* gas-phase reaction WBr₃F₂ + HF → WBr₂F₃ + HBr: PW6B95-D3(BJ)//ωB97X-D3(BJ) (remark: the same calculation in ωB97M-V missed its lab check on transition metals' reaction enthalpies; strong spin-orbit coupling is left out) ΔH of reaction at 298 K 2.5 kJ/mol
* Y in place of Hf at the 180° domain wall on (010) in polar orthorhombic (Pca21) Hf0.5Zr0.5O2, with the tetragonal pattern kept and the polar layers in register, cations ordered in planes that alternate along c, at -2% biaxial strain across the polar axis, charge -1, defect at (0, 0, 0) of the non-polar parent's cell, one defect per 53 Å² of wall: PBEsol on r2SCAN+rVV10 geometries (remark: not checked against measurements; uncorrected for its images' field, which can attract the wall) absolute value of the defect energy difference between the two domains 0.007 eV
* amorphous In-Ga oxide (In:Ga = 2:1), O atom (bonded to 2 In and 1 Ga; 2.98 Å from the defect) at an O vacancy holding one H (charge -1; as H on metal; the missing O was bonded to 2 In and 1 Ga; nearest metals Ga at 1.8 Å, In at 2.0 Å, In at 2.4 Å, In at 3.4 Å and In at 3.5 Å): HSE06 on r2SCAN geometries (remark: such values missed their lab check; a learned potential made the glass; it may ionize in a larger cell; metals trap two of the electrons, and in HSE06 such forms are almost never as stable as charge +1; includes a lasting rearrangement of the glass) ¹⁷O quadrupolar coupling constant C_Q 4.07 MHz
* formation of [Ru(C₂H₃N₃)₂(H₂O)₄]²⁺ from [Ru(C₂H₃N₃)(H₂O)₅]²⁺ and C₂H₃N₃ in aqueous solution with release of H₂O, ligand, in any protonation state: 1,2,4-triazole: ωB97M-V/C-PCM//B3LYP-D4 with no outer waters (remark: the same calculation in ωB97M-V/SMD missed its lab check) log K for binding at 25 °C 7.7
* interstitially incorporated Al in amorphous Ta₂N, relaxation started from the biggest holes in the network, averaged over sites: RPBE on r2SCAN geometries (remark: not checked against measurements; a learned potential made the glass; the glass settled further at some sites; an estimate, as the glass settled further at some sites) insertion energy relative to bulk Al 0.28 eV
* baddeleyite (ZrO₂), complex of Zr-site Al and Zr-site Ge (AlZr–GeZr), charge 0, spin 1/2, about C1 symmetry, nucleus: Zr with 7 O at 2.03 to 2.29 Å, 2.21 Å from the atom with the most spin: DD-PBE0 on HSE06 geometries (remark: a lower, rearranged state exists) ⁹¹Zr nuclear quadrupole coupling constant (NQCC) 33.7 MHz, local spin population from Voronoi analysis -0.008 electrons
* Ge₃N₄ (space group #176), β-Si₃N₄ type, [0001] tension, other stress components relaxed: r²SCAN volume strain εV in tension at ε = 15% 7.8 %, volume strain εV in tension at ε = 17.5% 8.8 %, volume strain εV in tension at ε = 20% 8.9 %, volume strain εV in tension at ε = 22.5% 9.1 %, volume strain εV in tension at ε = 25% 9.0 %
* adsorbate-free (111) surface of CoSi₂ with Si/Co/Si as its top three atomic layers, Br atom (bonded to Si and Co of the surface) of reacted TiBr4 (split into Br3Ti (on Co and Si) and Br (on Co and Si)), adsorbed at a surface density of 0.91 × 10¹⁴ per cm²: RPBE ΔSCF on r2SCAN+rVV10 geometries (remark: its lab check passed, but had no case like this; other products may be lower) Br 3d5/2 binding energy (referenced to the Fermi level, calibrated to one measured line) 69.20 eV
* Si(111), with one H on each top Si atom, etch step (*Si)SiI3 + HF(g) → *SiH + SiI3F(g) (HF breaking the last Si-Si back bond), 1.15 nm² cell: transition-state theory on HSE06-D3(BJ)//r2SCAN+rVV10 with a ωB97M-V cluster correction (remark: r2SCAN+rVV10 missed its lab check on barriers; a lower path may exist) log10 reaction rate (s⁻¹ per free site, from gas, 1 Torr, 25 °C) -30.6, log10 reaction rate (s⁻¹ per free site, from gas, 1 Torr, 250 °C) -16.3, log10 reaction rate (s⁻¹ per free site, from gas, 1 Torr, 600 °C) -8.5, log10 of the rate constant in s⁻¹ for reaction from the adsorbed state at 25 °C -24.5, log10 of the rate constant in s⁻¹ for reaction from the adsorbed state at 250 °C -9.1
* Cu(100) (clean surface), Ti atom (in C6H18N3Ti; bonded to 3 N, and to 3 Cu of the surface) of the adsorbed product of the step Ti(NMe2)4 → Ti(NMe2)3* + NMe2*, adsorbed at a surface density of 0.99 × 10¹⁴ per cm²: PBEsol ΔSCF on r2SCAN+rVV10 geometries (remark: its lab check passed, but had no case like this; its calibration, in a metal, may not carry over; the product may have lower forms; less sure for a transition metal in a compound) Ti 2p3/2 binding energy (referenced to the Fermi level, calibrated to one measured line) 455.01 eV
* diffusion of the interstitial N along the coincidence interface of tetragonal MoSi2(110) with Ti-terminated TiN(111), near-coincidence 4:9 cell, rotated through 0.1°, TiN layer under 0.9% and 0.6% in-plane strain: PBEsol (remark: the same calculation in r2SCAN missed its lab check; an idealized interface) segregation energy of the defect from the MoSi₂ lattice interior (negative = trapped at the boundary) -3.49 eV
* Si–H bond cleavage in SiH(OH)₂-H by HF₂⁻ in aqueous solution, plus 3 explicit H2O, etchant conc. 1 M, proceeding associatively: LC-ωPBE-D3(BJ)/SMD//B3LYP-D4 (remark: this method missed its lab check) ΔG‡ at 25 °C (maximum rise in G from the reactants or any prior minimum) 60.8 kJ/mol, log₁₀(k_TST/s⁻¹) per bond (25 °C, [etchant] = 1 M) 2.1
* reaction Rh(CH2CHCHCH2)(Cp)* → Rh(CH2CHCHCH2)* + (Cp)* on Rh(111) precovered with 10.2 O per nm², lateral cell area: 1.57 nm²: optB88-vdW//rev-vdW-DF2 (remark: the same calculation in rev-vdW-DF2 missed its lab check on clean surfaces' barriers; an adsorbate's ring lies on the surface, and has nearly left its metal; the saddle has no imaginary mode on a rigid slab) forward barrier Ea,fwd, referenced to the adsorbed reactant 0.14 eV
* nitrided SiO2 on the polar faces of 4H-SiC, O atom (bonded to 2 Si at 1.64 to 1.65 Å with an angle of 133°; 1.5 Å from the defect's centre; 0.9 Å into the amorphous SiO2 from the interface at the Si face (0001) of 4H-SiC) at an O vacancy with added H (charge -1; 1.6 Å into the amorphous SiO2 from the interface at the Si face (0001) of 4H-SiC) in a stack: r2SCAN ΔSCF on HSE06 geometries (remark: atoms' shifts narrowly missed their lab check; one small model of the interface; a lower structure may be missing) ΔBE(O 1s) vs. the interior mean of defect-free amorphous SiO₂ -1.29 eV
* O-exchanged, initially bare ZrN(100) (1.2 N nm⁻² replaced), removal of one surface atom as Zr(g), A = 0.84 nm² per surface cell: rev-vdW-DF2//r2SCAN+rVV10 (remark: not checked against measurements; an upper bound) energy cost of removal at the easiest site found, with any ligands abstracted from the surface 8.79 eV
* an adlayer of Cp on Al-terminated NiAl(100), 1.49 nm² cell: r2SCAN+rVV10//rev-vdW-DF2 (remark: not checked against measurements) mean formation energy per adsorbate at 4.7 per nm², against CH₄(g) and H₂(g) 5.56 eV
* isolated H₂S molecule on unsupported graphene perforated by a one-ring, six-atom pore, noncovalently adsorbed: RPBE-D3(0) on r2SCAN+rVV10 geometries (remark: the molecule can also react with the sheet) max. antiparallel local moment (PAW sphere, absolute value) 0.52 Bohr magnetons, largest on-site moment in the PAW sphere, magnitude 0.52 Bohr magnetons
* Au diffusion along the coincidence interface of Cu(111) with N-terminated WC-type TaN(0001), matched at 4:3 surface cells, rotated by 30°, TaN strained by -0.6% and -0.6%: PBEsol (remark: the same calculation in r2SCAN missed its lab check; an idealized interface) energy barrier for migration along [1̄01] of the pair formed by Au on a Cu site and a Cu vacancy 1.50 eV, energy barrier for migration along [12̄1] of the pair formed by Au on a Cu site and a Cu vacancy 1.50 eV
* thermal ALD of MoSi2 on Mo/Si-terminated tetragonal MoSi2(110) from Mo(C6H6)2, then SiCl4, then H2, doses: 10 Pa for 2 s then 100 Pa for 10 s then 100 Pa for 10 s, with 5 s purges: a mean-field microkinetic model on rev-vdW-DF2 (worse than guessing on published processes) (remark: this model missed its lab check; the model has no sink for the precursor's carbon, so any that stays limits growth; no growth of MoSi2; that may be false, as this functional puts deposition too far uphill; the lack of growth may be false, as a ligand can't leave in the model) net growth per cycle (GPC) of Mo at 100 °C 0.00 atoms/nm², net growth per cycle (GPC) of Si at 100 °C 0.00 atoms/nm²
* rutile TiO₂/GeO₂ (101) superlattice, 3/1 cation-layer period, stress-free, P21/c symmetry, axes of the parent rutile cell: PBEsol on r2SCAN+rVV10 geometries (remark: not checked against measurements) a-axis Born effective charge averaged over the Ti atoms 5.84 e, average Ti Born charge Z* parallel to b 6.01 e, Born effective charge along c averaged over all Ti ions 6.79 e, a-axis Born effective charge averaged over the Ge atoms 4.60 e, average Ge Born charge Z* parallel to b 4.49 e, Born effective charge along c averaged over all Ge ions 5.85 e
* glassy Nb₂O₅, reaction Nb-O + HF → Nb-F + H-O of one molecule with one Nb-O bond, scission of a representative 1.83 Å bond, with 5 O around the attacked niobium and 2 Nb subtending 136° at the leaving oxygen: transition-state theory on r2SCAN+rVV10 (remark: not checked against measurements; a learned potential made the glass; other bonds change too; the attacked bond doesn't fully break; a higher saddle may lie on the way; no tunnelling or back reaction) base-10 logarithm of the ZPE-inclusive rate prefactor in s⁻¹ at 25 °C 13.7, base-10 logarithm of the ZPE-inclusive rate prefactor in s⁻¹ at 400 °C 12.7, base-10 logarithm of the ZPE-inclusive rate prefactor in s⁻¹ at 900 °C 12.4
* MgO, complex of Mg-site B and H in an interstitial position (B_{Mg}–Hᵢ), charge +1, spin 1/2, about Cs symmetry, nucleus: O with 1 B at 1.51 Å and 5 Mg at 2.10 to 2.38 Å, 1.51 Å from the atom with the most spin, mean of 2 alike: r2SCAN on HSE06 geometries (remark: this charge is never the stable one) ¹⁷O CQ -4.33 MHz, local spin population from Voronoi analysis 0.055 electrons
* Pd on W's site in amorphous Ru46W28N26, mean over sites: RPBE on r2SCAN geometries (remark: not checked against measurements; a learned potential made the glass; some hops end in hardly any well; only 2 sites gave a value; sites were chosen for an easy hop of the host's atom) barrier to jump into a neighbouring W vacancy 0.97 eV, activation energy of the vacancy hop relative to that of W itself (difference in barriers minus vacancy binding) -0.26 eV
* a Si dangling bond (backed by two Si and one O) near the interface of SiO2 on Si(001) (model 3), 0.7 Å into the Si from interface 2, total charge 0, reaction: Si• + H2 → Si-H + H: HSE06 (remark: one path at one site in one model; this method missed its lab check) energy of the separated products relative to the separated reactants 1.20 eV
* indium gallium oxide (amorphous, 1 In per 5 Ga), O atom (bonded to 3 Ga at 1.82 to 1.97 Å) (the higher in coupling of 2 such), quenched sample no. 7, free of defects: r²SCAN (remark: such values missed their lab check; a learned potential made the glass) ¹⁷O quadrupolar coupling constant C_Q 4.10 MHz, EFG asymmetry parameter η 0.86
* P-4m2 InAlP₂ doped with 6.8×10^20 cm^-3 Se on P sites (3.12% substitution), atomically ordered alloy, neutral dopants on a regular lattice, r2SCAN cell of the dopant-free crystal, SOC off: r²SCAN (remark: the same calculation in HSE06 missed its lab check; the sampled k-points may miss some valleys) Fermi level with the valence band maximum set to zero 2.179 eV, electron conductivity effective mass 0.429 m0, unscreened Drude plasma energy 1.48 eV
* (001)-oriented monoclinic HfO₂ after surface hydroxylation (7.6 × 10¹⁴ OH/cm² in bridging sites), surface O atom (bonded to 2 Hf, and to Al of the adsorbate; 0.2 Å below the adsorbate-free surface's top heavy atom) beside intact adsorbed AlCl3, adsorbed at a surface density of 0.95 × 10¹⁴ per cm²: PBEsol ΔSCF on r2SCAN+rVV10 geometries (remark: its lab check passed, but had no case like this; at best metastable, as a reacted form is lower) binding energy Eb of the oxygen 1s level with respect to the vacuum level of the surface without adsorbates (calibrated to one measured line) 535.81 eV, O 1s binding energy shift relative to the substrate peak 0.40 eV
* 4H-SiC, complex of antisite C on the Si sublattice and C-site F (CSi–FC), 4H polytype, charge 0, spin 1/2, on the hexagonal site of Si and the quasi-cubic site of C, about Cs symmetry, nucleus: C with 1 C at 1.57 Å and 3 Si at 1.90 to 1.95 Å, 1.57 Å from the atom with the most spin, mean of 2 alike: HSE06 isotropic ¹³C hyperfine coupling constant -19.1 MHz, dipolar ¹³C hyperfine coupling constant T (A∥ = a_iso + 2T) 1.82 MHz, local spin population from Voronoi analysis 0.015 electrons, site-projected net spin of s character (PAW sphere) -0.003 electrons, net p-electron spin within the atom's projector augmented-wave sphere -0.008 electrons
* atomically adsorbed chlorine on F-covered TaSi₂(101̄2) (Si-terminated, initial F coverage 15.7 per nm²), lateral cell area: 1.53 nm²: RPBE//rev-vdW-DF2 (remark: the same calculation in rev-vdW-DF2 missed its lab check on clean surfaces; the surface itself rearranges; the layer rearranges into a lower form than its reference; the search may have missed a lower arrangement of the layer; may include a further rebuilding of the surface) adsorption energy E_ads (negative = bound) -1.88 eV, change in adsorbate binding energy from the clean surface (positive = weakened, negative = strengthened) 1.23 eV
* SiH₃SiH₂SiH₂ on Si-terminated tetragonal WSi₂(112) in the presence of preadsorbed oxygen (12.9 × 10¹⁴ atoms/cm²), lateral cell area: 1.24 nm²: rev-vdW-DF2 (remark: the surface itself rearranges; may include a further rebuilding of the surface) shortest bond from adsorbate Si to surface Si 2.42 Å, shortest H-Si distance (adsorbate H, surface Si) 1.90 Å, maximum Si-H bond length within the adsorbate 1.57 Å, max. Si-Si bond length (adsorbate) 2.36 Å
* gaseous Mo(NtBu)F2, name: (tert-butylimido)difluoromolybdenum: G0W0@ωB97X-D3(BJ)//ωB97X-D3(BJ) (remark: not checked against measurements) BE of occupied level 19 (levels counted from the highest, degeneracies grouped) 15.8 eV, BE of occupied level 20 (levels counted from the highest, degeneracies grouped) 16.3 eV, BE of occupied level 21 (levels counted from the highest, degeneracies grouped) 18.4 eV, BE of occupied level 22 (levels counted from the highest, degeneracies grouped) 22.9 eV, BE of occupied level 23 (levels counted from the highest, degeneracies grouped) 23.6 eV, BE of occupied level 24 (levels counted from the highest, degeneracies grouped) 27.4 eV
* gaseous ZnCl(OAc), name: (acetato)chlorozinc: G0W0@ωB97X-D3(BJ)//ωB97X-D3(BJ) BE of occupied level 1 (levels counted from the highest, degeneracies grouped) 11.2 eV